First-principles data

Task: estimate the LDA result for a 2D sheet of platinum diselenide.
Answer: E_vac − E_VBM 5.91 eV

Q: What does LDA give for a 2D sheet of germanium selenide (biaxial in-plane strain ε = +0.8%)?
A: The E_vac − E_VBM is 4.52 eV.

Task: estimate the PBEsol result for a 2D sheet of AlB3N2P2 (biaxial in-plane strain ε = -1.5%) (remark: doubtful).
Answer: E_vac − E_VBM 5.07 eV

Q: What does r2SCAN give for a 2D sheet of BCOSc (keeping the GaBCO lattice) (remark: doubtful)?
A: The E_vac − E_VBM is 4.89 eV.

Q: What does HSE06 give for a 2D sheet of Bi2GeTe4 (biaxial in-plane strain ε = +1%) (remark: doubtful: the step to a band edge, which was taken from another method's bands, may not hold here)?
A: The E_vac − E_VBM is 4.95 eV.

Task: estimate the WC result for a 2D sheet of Sb2SeTe2 (biaxial in-plane strain ε = -0.8%) (remark: doubtful).
Answer: E_vac − E_VBM 4.89 eV

Q: What does PBEsol give for a 2D sheet of Bi2GeSe2Te2 (remark: doubtful)?
A: The E_vac − E_VBM is 5.82 eV.

Task: estimate the SCAN result for a sheet of Ge4NH4Cl (remark: doubtful).
Answer: E_vac − E_VBM 4.82 eV

Q: What does PBE give for a 2D sheet of Se6SnTiZr?
A: The E_vac − E_VBM is 5.69 eV.

Q: What does RPBE give for a 2D sheet of ReS4Ta?
A: The E_vac − E_VBM is 5.48 eV.

Task: estimate the PBEsol result for a 2D sheet of SeTeW.
Answer: E_vac − E_VBM 4.86 eV

Task: estimate the PBEsol result for a 2D sheet of PtSSe (remark: doubtful).
Answer: E_vac − E_VBM 6.05 eV